PbCo2Sc (Fm-3m, No. 225) by r2SCAN -> θD from elastic constants 344.2 K
ZrSrO2S (P4mm, No. 99) by PBEsol -> θD from elastic constants 380.2 K
δ′-niobium nitride (P63/mmc, No. 194), at 10 GPa by r2SCAN -> θD from elastic constants 786.3 K; vs experimental value: NbN (phase not stated) at ambient pressure: Debye temperature 309 K
Sc2SSe2 (Immm) by PBEsol -> θD from elastic constants 344.6 K
InYSSe (R3m, No. 160) by PBEsol -> θD from elastic constants 220.3 K
InHgBi2As2 (Pm) by PBEsol -> θD from elastic constants 137.7 K
CuAu-ordered copper indium sulfide (P-4m2, No. 115) by PBEsol -> θD from elastic constants 284.6 K; vs experimental value: CuInS2 (chalcopyrite, I-42d): Debye temperature 273 K (low-temperature limit, T to 0 K)
RuIrGeSi (P4mm) by PBEsol -> θD from elastic constants 320.7 K
CaSr2O3 (P-3m1, No. 164) by PBEsol -> θD from elastic constants 489.2 K
InAuAg3La (R3m, No. 160) by PBEsol -> θD from elastic constants 230.1 K
Zn2BeCdS4 (R3m, No. 160) by PBEsol -> θD from elastic constants 338.7 K
NaZn2GaO4 (I-42m) by PBEsol+U -> θD from elastic constants 393.0 K
GeSi7 (Pmm2, No. 25) by PET-OMAD-S (machine-learned potential) -> θD from elastic constants 512.2 K
AuCs3Br2 (I4/mmm, No. 139) by PBEsol -> θD from elastic constants 100.3 K
HfZr2NiRu2 (I4mm) by SevenNet-l3i5 (machine-learned potential) -> θD from elastic constants 235.8 K
InSc2N3 (Immm, No. 71) by r2SCAN -> θD from elastic constants 693.5 K
Ta2MgC (R3m, No. 160) by PBEsol -> θD from elastic constants 375.8 K
In3GaAs2PSb (Cm, No. 8) by PBEsol -> θD from elastic constants 249.4 K
NbZnLaSrO6 (P1, No. 1) by PBEsol -> θD from elastic constants 428.9 K
ScNaSeTe (R3m, No. 160) by vdW-DF-C09 -> θD from elastic constants 277.4 K
RbNaPH (P3m1) by PBEsol -> θD from elastic constants 236.4 K
ZnSiPSb (I212121, No. 24) by PET-OMAD-S+D3(BJ) (machine-learned potential) -> θD from elastic constants 323.6 K
MoZrN2 (Amm2, No. 38) by PBEsol -> θD from elastic constants 705.2 K
Zr3Cd2O8 (C2/m, No. 12) by HSE06 -> θD from elastic constants 351.3 K
Na2InGaS4 (I-4) by PBEsol -> θD from elastic constants 214.2 K
In2LuKBr6 (R3, No. 146) by PBEsol -> θD from elastic constants 86.47 K
AuV5 (Cmmm, No. 65) by HSE06 -> θD from elastic constants 404.3 K
LiH (Fm-3m) by PET-OMAD-S (machine-learned potential) -> θD from elastic constants 1099 K; vs experimental value: Debye temperature 953 K (0 to 300 K, calorimetric, 7LiH, average over temperature range)
KCsTe (P4/nmm, No. 129) by PBEsol -> θD from elastic constants 120.1 K
MgRuGe2O6 (C2/m) by r2SCAN -> θD from elastic constants 505.6 K
IrRuMnNb (F-43m, No. 216) by PBEsol -> θD from elastic constants 376.2 K
Au2AgNa3F6 (C2/m, No. 12) by PET-MAD-S 1.6 (machine-learned potential) -> θD from elastic constants 156.7 K